Simulation summary

Calculations on a H dopant on an O site (site 1 of 2) in As1 Mn1 O6 Sr2 (I4/m, no. 87) (on 1 of 24 sublattice sites) with HSE06 yield a calculated largest energy gap near the Fermi level of 0.220 eV, a calculated HOMO-LUMO energy gap ΔE_HL of 0.000 eV, a net spin magnetic moment per cell of 17 Bohr magnetons and a maximum local spin moment of 4.143 Bohr magnetons.